DFT results

Crystal  Space group  Functional  Result
NbRuRhCu  #47  optB88-vdW  cell volume per atom 14.4 A^3/atom
LaHfNi2Ge2  P-3m1  DFT (PBEsol)  resistivity ρ at 300 K 44.7 μΩ cm
Ca2SnF8  #12  DFT-LDA  cell volume per atom 13.0 A^3/atom
CdGaSbTe  R3m  DFT (PBEsol)  cell volume per atom 31.2 A^3/atom